Simulation summary

CdTe in F-43m, in shear on (111) along [1-10], other stresses relaxed
functional: r2SCAN meta-GGA
shortest Cd–Te bond length at peak stress among bonds present in the unstrained crystal: 2.83 Å
maximum Cd–Te bond length at peak stress (bonds as defined in the unstrained crystal): 2.93 Å